{"compound": "N at the Σ9 (221)[1-10] symmetric tilt grain boundary in fcc Ir", "system": "1.13 solute atoms per nm²", "method": "RPBE", "remark": "the same calculation in r2SCAN missed its lab check", "segregation energy from its most stable site in bulk Ir (negative if bound) (most stable site) [eV]": -1.08}